1. BaSrF2 (R-3m): r2SCAN+SOC ΔH<sub>f</sub> -3.1 eV/atom
2. In<sub>5</sub>N<sub>4</sub>As (Imm2, No. 44): PET-OMat-S (machine-learned potential) θ<sub>D</sub> from the mean sound velocity 320.1 K